{"formula": "Cu2CdSiSe4", "sg": "I-42m, No. 121", "xc": "PBEsol+D3(BJ)", "remark": "doubtful: the gap is so narrow that the bands may be inverted", "electron effective mass [electron masses]": 0.05}